Computed values

[r²SCAN] Si6Ge5C (P31m): atomic volume = 19.0 Å³/atom